DFT results

r²SCAN+rVV10 run on SnMgTl2Cl6 (P2_1/c) finished: EFG tensor eigenvalue Vzz for Tl = -3.78 ×10²¹ V/m², quadrupole asymmetry parameter for thallium = 0.55, EFG tensor eigenvalue Vzz for Mg = -0.093 ×10²¹ V/m², quadrupole asymmetry parameter for magnesium = 0.28, modulus of the magnesium nuclear quadrupole coupling e²Qq/h = 0.448 MHz, highest nuclear quadrupole resonance frequency of magnesium = 0.133 MHz
r²SCAN+rVV10 run on In3PbNa3I8 (R-3m) finished: EFG tensor eigenvalue Vzz for Na = 0.041 ×10²¹ V/m², quadrupole asymmetry parameter for sodium = 0.74, modulus of the sodium nuclear quadrupole coupling e²Qq/h = 0.103 MHz, highest nuclear quadrupole resonance frequency of sodium = 0.056 MHz, EFG tensor eigenvalue Vzz for Pb = 0.71 ×10²¹ V/m², quadrupole asymmetry parameter for lead = 0.00
r²SCAN+rVV10 run on Bi5In5Mg2 (C2/m) finished: EFG tensor eigenvalue Vzz for Mg = 0.70 ×10²¹ V/m², quadrupole asymmetry parameter for magnesium = 0.62, modulus of the magnesium nuclear quadrupole coupling e²Qq/h = 3.37 MHz, highest nuclear quadrupole resonance frequency of magnesium = 0.948 MHz
r2SCAN meta-GGA run on PtIrCa2N (P4/mmm) finished: EFG tensor eigenvalue Vzz for Ca = -2.54 ×10²¹ V/m², quadrupole asymmetry parameter for calcium = 0.59, modulus of the calcium nuclear quadrupole coupling e²Qq/h = 2.50 MHz, highest nuclear quadrupole resonance frequency of calcium = 0.517 MHz, EFG tensor eigenvalue Vzz for N = -4.29 ×10²¹ V/m², quadrupole asymmetry parameter for nitrogen = 0.00
r2SCAN meta-GGA run on Zn6Cu6Mg (Immm) finished: EFG tensor eigenvalue Vzz for Mg = -0.09 ×10²¹ V/m², quadrupole asymmetry parameter for magnesium = 0.64, modulus of the magnesium nuclear quadrupole coupling e²Qq/h = 0.418 MHz, highest nuclear quadrupole resonance frequency of magnesium = 0.118 MHz
r²SCAN+rVV10 run on PuLa3Rb3Se8 (R-3m) finished: EFG tensor eigenvalue Vzz for Rb = -4.00 ×10²¹ V/m², quadrupole asymmetry parameter for rubidium = 0.14, modulus of the rubidium nuclear quadrupole coupling e²Qq/h = 12.9 MHz, highest nuclear quadrupole resonance frequency of rubidium = 6.48 MHz, EFG tensor eigenvalue Vzz for La = 6.08 ×10²¹ V/m², quadrupole asymmetry parameter for lanthanum = 0.25
r2SCAN meta-GGA run on RhRuSc2 (P4/mmm) finished: EFG tensor eigenvalue Vzz for Sc = 0.03 ×10²¹ V/m², EFG tensor eigenvalue Vzz for Ru = 2.34 ×10²¹ V/m², quadrupole asymmetry parameter for ruthenium = 0.00, modulus of the ruthenium nuclear quadrupole coupling e²Qq/h = 26.0 MHz, highest nuclear quadrupole resonance frequency of ruthenium = 7.81 MHz, EFG tensor eigenvalue Vzz for Rh = -2.15 ×10²¹ V/m²
r2SCAN meta-GGA run on LaRhIn (P-62m) finished: EFG tensor eigenvalue Vzz for La = 5.98 ×10²¹ V/m², quadrupole asymmetry parameter for lanthanum = 0.39, modulus of the lanthanum nuclear quadrupole coupling e²Qq/h = 29.8 MHz, highest nuclear quadrupole resonance frequency of lanthanum = 6.28 MHz, EFG tensor eigenvalue Vzz for In = 3.81 ×10²¹ V/m², quadrupole asymmetry parameter for indium = 0.05
r2SCAN meta-GGA run on ReK2RbCs2O6 (C2/m) finished: EFG tensor eigenvalue Vzz for Re = 2.76 ×10²¹ V/m², quadrupole asymmetry parameter for rhenium = 0.01, modulus of the rhenium nuclear quadrupole coupling e²Qq/h = 130 MHz, highest nuclear quadrupole resonance frequency of rhenium = 38.9 MHz
r²SCAN+U run on CuFe2Ti3P6O24 (P1) finished: EFG tensor eigenvalue Vzz for Cu = 26.4 ×10²¹ V/m², quadrupole asymmetry parameter for copper = 0.36, modulus of the copper nuclear quadrupole coupling e²Qq/h = 140 MHz, highest nuclear quadrupole resonance frequency of copper = 71.7 MHz
r2SCAN meta-GGA run on VInZn2O6 (C2/c) finished: EFG tensor eigenvalue Vzz for Zn = -5.40 ×10²¹ V/m², quadrupole asymmetry parameter for zinc = 0.95, modulus of the zinc nuclear quadrupole coupling e²Qq/h = 15.9 MHz, highest nuclear quadrupole resonance frequency of zinc = 4.25 MHz, EFG tensor eigenvalue Vzz for In = 26.2 ×10²¹ V/m², quadrupole asymmetry parameter for indium = 0.70
r2SCAN meta-GGA run on Al2Ir2CoTi2Li (P-4m2) finished: EFG tensor eigenvalue Vzz for Li = 0.00 ×10²¹ V/m², EFG tensor eigenvalue Vzz for Ti = -1.59 ×10²¹ V/m², quadrupole asymmetry parameter for titanium = 0.98, modulus of the titanium nuclear quadrupole coupling e²Qq/h = 9.48 MHz, highest nuclear quadrupole resonance frequency of titanium = 1.82 MHz, EFG tensor eigenvalue Vzz for Co = 0.07 ×10²¹ V/m²
r²SCAN+U run on ScTaVO6 (P42nm) finished: EFG tensor eigenvalue Vzz for Sc = 2.87 ×10²¹ V/m², quadrupole asymmetry parameter for scandium = 0.78, modulus of the scandium nuclear quadrupole coupling e²Qq/h = 15.2 MHz, highest nuclear quadrupole resonance frequency of scandium = 3.05 MHz, EFG tensor eigenvalue Vzz for Ta = 17.4 ×10²¹ V/m², quadrupole asymmetry parameter for tantalum = 0.17
r²SCAN+U run on cubic Cu3B7O13Br boracite finished: EFG tensor eigenvalue Vzz for Cu = -20.6 ×10²¹ V/m², quadrupole asymmetry parameter for copper = 0.00, modulus of the copper nuclear quadrupole coupling e²Qq/h = 110 MHz, highest nuclear quadrupole resonance frequency of copper = 54.9 MHz, EFG tensor eigenvalue Vzz for Br = 0.005 ×10²¹ V/m², quadrupole asymmetry parameter for bromine = 0.00
r2SCAN meta-GGA run on Be3SrO4 (P-62c) finished: EFG tensor eigenvalue Vzz for Sr = -3.64 ×10²¹ V/m², quadrupole asymmetry parameter for strontium = 0.00, modulus of the strontium nuclear quadrupole coupling e²Qq/h = 26.9 MHz, highest nuclear quadrupole resonance frequency of strontium = 4.48 MHz
r2SCAN meta-GGA run on Y2SiO4S (Pbcm) finished: EFG tensor eigenvalue Vzz for Si = 1.96 ×10²¹ V/m², quadrupole asymmetry parameter for silicon = 0.09, EFG tensor eigenvalue Vzz for S = -3.79 ×10²¹ V/m², quadrupole asymmetry parameter for sulfur = 0.04, modulus of the sulfur nuclear quadrupole coupling e²Qq/h = 6.37 MHz, highest nuclear quadrupole resonance frequency of sulfur = 3.19 MHz
r2SCAN meta-GGA run on ordered ScPtGe0.5Si1.5 (Cm) finished: EFG tensor eigenvalue Vzz for Ge = 7.75 ×10²¹ V/m², quadrupole asymmetry parameter for germanium = 0.34, modulus of the germanium nuclear quadrupole coupling e²Qq/h = 36.7 MHz, highest nuclear quadrupole resonance frequency of germanium = 6.06 MHz
r2SCAN meta-GGA run on AlFeMn (Pnma) finished: EFG tensor eigenvalue Vzz for Mn = 2.55 ×10²¹ V/m², quadrupole asymmetry parameter for manganese = 0.64, modulus of the manganese nuclear quadrupole coupling e²Qq/h = 20.3 MHz, highest nuclear quadrupole resonance frequency of manganese = 5.70 MHz, EFG tensor eigenvalue Vzz for Fe = 5.21 ×10²¹ V/m², quadrupole asymmetry parameter for iron = 0.09
r²SCAN+U+rVV10 run on TiMnKCl6 (C2/c) finished: EFG tensor eigenvalue Vzz for K = -0.73 ×10²¹ V/m², quadrupole asymmetry parameter for potassium = 0.32, modulus of the potassium nuclear quadrupole coupling e²Qq/h = 1.06 MHz, highest nuclear quadrupole resonance frequency of potassium = 0.538 MHz, EFG tensor eigenvalue Vzz for Mn = 0.55 ×10²¹ V/m², quadrupole asymmetry parameter for manganese = 0.45
r²SCAN+rVV10 run on Cm2GeCl2 (P-3m1) finished: EFG tensor eigenvalue Vzz for Ge = -1.16 ×10²¹ V/m², quadrupole asymmetry parameter for germanium = 0.23, modulus of the germanium nuclear quadrupole coupling e²Qq/h = 5.48 MHz, highest nuclear quadrupole resonance frequency of germanium = 0.910 MHz, EFG tensor eigenvalue Vzz for Cl = -1.93 ×10²¹ V/m², quadrupole asymmetry parameter for chlorine = 0.05
r2SCAN meta-GGA run on PdNi2Co (R3m) finished: EFG tensor eigenvalue Vzz for Co = 0.31 ×10²¹ V/m², quadrupole asymmetry parameter for cobalt = 0.00, modulus of the cobalt nuclear quadrupole coupling e²Qq/h = 3.13 MHz, highest nuclear quadrupole resonance frequency of cobalt = 0.671 MHz, EFG tensor eigenvalue Vzz for Pd = 1.24 ×10²¹ V/m², quadrupole asymmetry parameter for palladium = 0.00
r²SCAN+rVV10 run on ThCs3Br7 (Cm) finished: EFG tensor eigenvalue Vzz for Th = -6.03 ×10²¹ V/m², quadrupole asymmetry parameter for thorium = 0.58, modulus of the thorium nuclear quadrupole coupling e²Qq/h = 453 MHz, highest nuclear quadrupole resonance frequency of thorium = 129 MHz
r2SCAN meta-GGA run on Ag3PdSr (P2_1/m) finished: EFG tensor eigenvalue Vzz for Sr = -4.66 ×10²¹ V/m², quadrupole asymmetry parameter for strontium = 0.91, modulus of the strontium nuclear quadrupole coupling e²Qq/h = 34.3 MHz, highest nuclear quadrupole resonance frequency of strontium = 5.32 MHz, EFG tensor eigenvalue Vzz for Pd = 8.51 ×10²¹ V/m², quadrupole asymmetry parameter for palladium = 0.65
r2SCAN meta-GGA run on BiCm3O7 (Cmcm) finished: EFG tensor eigenvalue Vzz for Bi = 29.6 ×10²¹ V/m², quadrupole asymmetry parameter for bismuth = 0.36, modulus of the bismuth nuclear quadrupole coupling e²Qq/h = 302 MHz, highest nuclear quadrupole resonance frequency of bismuth = 49.8 MHz